Relaxed structures from a DFT study of Cd on Ga's site next to O on P's site in GaP (F-43m)

They can include metastable forms, forms that only their symmetry keeps from distorting, and reference structures, such as a clean host or a free molecule. Many lattices were held, and may come from another functional. Learned potentials proposed many of the starting structures, and made any amorphous part.

A supercell with the defect (1 Cd, 107 Ga, 1 O and 107 P atoms, charge -1, net moment 1 μB), relaxed in HSE06:
216
Lattice="0 0 16.3558 0 16.3559 0 -16.3559 0 0" pbc="T T T"
Ga -10.904 0 0.002
Ga -5.445 0.007 0.007
Ga -8.171 2.729 0.005
Ga -2.714 2.764 0.038
Ga -5.43 5.456 0.022
Ga 0.001 5.451 0.017
Ga -13.668 8.166 0.038
Ga -8.177 8.177 0.002
Ga -2.732 8.184 0.003
Ga -10.911 10.897 0.007
Ga -5.453 10.905 -0.001
Ga -0.004 10.882 0.022
Ga -13.633 13.623 0.005
Ga -8.178 13.63 0.003
Ga -2.725 13.629 0.001
P -14.994 1.344 1.341
P -12.248 4.09 1.341
P -9.537 1.363 1.363
P -4.081 1.374 1.37
P -6.807 4.093 1.369
P -1.364 4.142 1.421
P -15.045 6.816 1.421
P -9.541 6.816 1.363
P -4.063 6.82 1.388
P -12.278 9.533 1.37
P -6.817 9.543 1.36
P -1.368 9.515 1.388
P -14.997 12.258 1.369
P -9.543 12.264 1.364
P -4.091 12.268 1.36
P -12.267 14.99 1.363
P -6.813 14.995 1.364
P -1.363 14.993 1.363
Ga -13.631 0.002 2.725
Ga -8.169 0.008 2.729
Ga -2.718 0.008 2.733
Ga -16.333 2.72 2.709
Ga -10.906 2.727 2.724
Ga -5.413 2.764 2.738
Ga -13.624 5.429 2.71
Ga -8.175 5.455 2.729
Ga -10.912 8.171 2.733
Ga -5.449 8.184 2.72
Ga -13.668 10.865 2.738
Ga -8.178 10.902 2.727
Ga -2.732 10.9 2.72
Ga -10.911 13.622 2.73
Ga -5.45 13.629 2.727
Ga -0.003 13.628 2.729
Ga -2.613 5.615 2.838
Ga -0.162 8.064 2.838
O -1.547 6.999 3.903
P -14.97 4.066 4.022
P -12.263 1.36 4.089
P -6.799 1.379 4.085
P -1.362 1.376 4.089
P -9.542 4.091 4.089
P -4.03 4.142 4.088
P -12.28 6.815 4.089
P -6.808 6.815 4.088
P -15.046 9.483 4.088
P -9.541 9.54 4.088
P -4.062 9.514 4.084
P -12.283 12.251 4.085
P -6.803 12.255 4.089
P -1.363 12.26 4.088
P -14.995 14.994 4.089
P -9.535 14.987 4.086
P -4.088 14.993 4.087
Cd -0.146 5.6 5.305
Ga -2.612 8.063 5.289
Ga -0.003 0.01 5.449
Ga -13.648 2.743 5.427
Ga -8.174 2.729 5.45
Ga -10.913 5.455 5.449
Ga -8.176 8.175 5.448
Ga -5.43 10.881 5.448
Ga -13.633 13.627 5.449
Ga -8.17 13.622 5.448
Ga -2.722 13.628 5.449
Ga -10.901 16.353 5.447
Ga -2.742 2.72 5.475
Ga -5.435 5.451 5.453
Ga -13.624 8.194 5.475
Ga -10.896 10.914 5.45
Ga 0.001 10.886 5.453
Ga -5.462 16.348 5.45
P -4.111 1.345 6.814
P -14.998 1.376 6.81
P -9.541 1.365 6.813
P -12.28 4.094 6.81
P -6.811 4.092 6.812
P -1.429 4.066 6.837
P -9.542 6.815 6.813
P -4.031 6.816 6.762
P -14.97 6.881 6.838
P -6.807 9.534 6.81
P -1.364 9.483 6.762
P -12.249 9.563 6.814
P -14.996 12.262 6.812
P -9.533 12.27 6.815
P -4.082 12.258 6.81
P -12.269 14.994 6.813
P -6.818 14.985 6.815
P -1.363 14.994 6.813
Ga -5.413 8.166 8.14
Ga -2.713 10.865 8.14
Ga -13.638 0.009 8.169
Ga -8.179 0 8.176
Ga -2.727 0.002 8.177
Ga -10.913 2.734 8.17
Ga -5.454 2.725 8.179
Ga -0.025 2.744 8.16
Ga -2.742 5.429 8.183
Ga -13.647 5.477 8.161
Ga -8.175 5.454 8.175
Ga -16.333 8.194 8.183
Ga -10.906 8.179 8.177
Ga -13.629 10.906 8.179
Ga -8.171 10.899 8.174
Ga -10.904 13.631 8.176
Ga -5.446 13.623 8.174
Ga -0.002 13.627 8.175
P -12.27 1.366 9.538
P -6.818 1.361 9.542
P -1.362 1.36 9.543
P -14.998 4.094 9.528
P -9.541 4.091 9.539
P -12.263 6.815 9.544
P -6.8 6.819 9.524
P -1.362 6.815 9.527
P -9.537 9.54 9.54
P -4.081 9.533 9.529
P -12.265 12.27 9.542
P -6.812 12.264 9.54
P -1.367 12.251 9.524
P -14.995 14.994 9.538
P -9.541 14.993 9.54
P -4.088 14.99 9.54
P -4.111 4.09 9.558
P -14.994 9.563 9.559
Ga -10.907 0.003 10.901
Ga -5.45 0 10.904
Ga -13.638 2.735 10.895
Ga -8.18 2.728 10.904
Ga -2.727 2.727 10.901
Ga -10.901 5.457 10.907
Ga -5.463 5.453 10.912
Ga -0.003 5.455 10.894
Ga -13.631 8.179 10.902
Ga -8.17 8.174 10.896
Ga -2.718 8.17 10.895
Ga -10.904 10.902 10.904
Ga -5.444 10.897 10.896
Ga -0.002 10.914 10.912
Ga -13.632 13.631 10.904
Ga -8.176 13.629 10.902
Ga -2.722 13.622 10.896
Ga -0.005 16.353 10.907
P -14.995 1.365 12.266
P -9.541 1.363 12.266
P -4.088 1.363 12.27
P -12.269 4.091 12.266
P -6.818 4.089 12.275
P -1.363 4.091 12.265
P -14.995 6.815 12.265
P -9.535 6.818 12.273
P -4.088 6.816 12.266
P -12.267 9.54 12.27
P -6.813 9.539 12.264
P -1.364 9.54 12.267
P -14.993 12.27 12.275
P -9.541 12.266 12.267
P -4.087 12.264 12.264
P -12.267 14.993 12.266
P -6.814 14.993 12.267
P -1.365 14.987 12.273
Ga -13.632 0 13.628
Ga -8.177 0.001 13.631
Ga -2.722 0.007 13.638
Ga -10.904 2.728 13.628
Ga -5.447 2.729 13.636
Ga -0.002 2.729 13.633
Ga -13.633 5.454 13.633
Ga -8.17 5.455 13.638
Ga -2.723 5.455 13.632
Ga -10.911 8.174 13.638
Ga -5.45 8.177 13.63
Ga -0.003 8.175 13.632
Ga -13.633 10.898 13.636
Ga -8.178 10.901 13.629
Ga -2.725 10.902 13.63
Ga -10.905 13.629 13.631
Ga -5.449 13.63 13.629
Ga -0.004 13.622 13.637
P -12.265 1.361 14.99
P -6.812 1.363 14.996
P -1.367 1.379 15.009
P -14.996 4.091 14.997
P -9.533 4.088 14.99
P -4.082 4.094 15.001
P -12.283 6.819 15.008
P -6.803 6.815 15.005
P -1.363 6.816 15
P -14.998 9.534 15.002
P -9.543 9.539 14.996
P -4.092 9.543 14.991
P -12.268 12.264 14.996
P -6.816 12.268 14.991
P -1.363 12.255 15.005
P -14.993 14.985 14.99
P -9.54 14.993 14.993
P -4.088 14.995 14.996
Ga -10.896 5.453 16.345
Ga -0.001 16.348 16.345
Ga -13.629 2.725 16.354
